Calculated properties

A Sc-for-Zr substitution (Sc_Zr) in ZrC in Fm-3m, #225 (rich limits from the elemental reference phases or the onset of spontaneous vacancy formation, neglecting secondary compound phases) was studied in r2SCAN (remark: not checked against measurements), where its solution energy of Sc under Zr-rich conditions, relative to bulk Sc equals -0.02 eV and its solution energy of Sc under C-rich conditions, relative to bulk Sc equals -1.16 eV.
Within PBEsol on r²SCAN geometries, Sb interstitial in a-Si3N4 (charge +1, Fermi level at the gap centre, ⟨lowest-energy site⟩ averaged over the simulation cells) (remark: not checked against measurements; a learned potential made the glass; the guest binds to a flaw of the glass in some cells) is found to have a solution energy relative to a free Sb atom of -0.47 eV.
an extra Bi atom in porous organosilicate glass (SiCOH) with two methyl groups to three Si (charge 0, mean over cells' lowest sites) was studied in HSE06 on r²SCAN geometries (remark: not checked against measurements; the glass is a bond-switching model), where its solution energy relative to a free Bi atom equals 0.01 eV.
Within RPBE on r²SCAN geometries, Os on Si's site in IrSi in Pnma (remark: not checked against measurements) is found to have an Os impurity formation energy, referenced to bulk Os and bulk Si of 3.59 eV.